- PtCoO2 (R-3m): r2SCAN density of states within about 0.2 eV of the Fermi level 0.128 states/eV per atom
- Ti3Ge (Pm-3m): HSE06 (remark: doubtful) mean Fermi velocity 2.931 10⁵ m/s